Simulation summary

Q: What does DFT-r2SCAN give for AgNCO (space group Pm) (Pm order with 0% unlike pairs) (remark: doubtful: it includes the strain energy of another functional's geometry)?
A: The ΔE relative to the P21/m configuration is 252.9 meV per atom.

Q: What does optB88-vdW give for monoclinic AgAuS (space group C2/c) (remark: doubtful: it includes the strain energy of another functional's geometry)?
A: The ΔE relative to the P21/m configuration is 4.795 meV per atom.

Q: What does DFT-r2SCAN give for triclinic CdSnSTe (space group P1) (remark: doubtful: it includes the strain energy of another functional's geometry)?
A: The ΔE relative to the P21/m configuration is 2.542 meV per atom.

Q: What does PET-OMAD-S+D3(BJ) (machine-learned potential) give for monoclinic SbSeCl (space group Pm)?
A: The ΔE relative to the P21/m configuration is 153.3 meV per atom.

Task: estimate the DFT-PBEsol result for triclinic SbAsTe3 (space group P1).
Answer: ΔE relative to the P21/m configuration -0.434 meV per atom

Q: What does r²SCAN+D3(BJ) give for orthorhombic Mo2SSe3 (space group Pmn21)?
A: The ΔE relative to the P21/m configuration is 0.284 meV per atom.

Q: What does DFT-r2SCAN give for triclinic ScBiS3 (space group P-1) (P-1 configuration, 75% heteroatomic pairs)?
A: The ΔE relative to the P21/m configuration is 44.87 meV per atom.

Q: What does BEEF-vdW give for monoclinic SnPTe3 (space group Pm) (Pm configuration, 67% heteroatomic pairs) (remark: doubtful: it includes the strain energy of another functional's geometry)?
A: The ΔE relative to the P21/m configuration is 18.55 meV per atom.

Task: estimate the DFT-PBEsol result for Sc3AlN4 (space group C2/m).
Answer: ΔE relative to the P21/m configuration 13.27 meV per atom